Simulation summary

parallel bilayer of GaSe-type InS on SnSe2 sliding from AbC AbbA to AbC BccB stacking, site order bottom to top, uppercase = anion, coherently strained layers by r2SCAN+rVV10 (remark: not checked against measurements) → ΔE_slide out of AbC BccB stacking 17.58 meV per unit cell, sliding barrier per area (out of AbC BccB stacking) 1.380 meV/Å², per-cell sliding energy barrier out of AbC AbbA stacking 17.06 meV per unit cell, peak interlayer shear stress (out of AbC BccB stacking) 307 MPa
a bilayer of α-In2Se3-type In2Te3 (fourfold side down) sliding from AbBcA BaAcB to AbBcA CbBaC stacking, sites lettered from the bottom, anions in capitals by optB86b-vdW (remark: not checked against measurements; rough, as the gap is nearly or fully closed; a layer's own planes slip at some shifts, so it may keep its form only by symmetry; sensitive to the choice of valence shells; a change to the β form may be easier than sliding) → sliding barrier (out of AbBcA CbBaC stacking) 31.03 meV per unit cell, sliding barrier per area (out of AbBcA CbBaC stacking) 1.906 meV/Å², sliding barrier (out of AbBcA BaAcB stacking) 26.91 meV per unit cell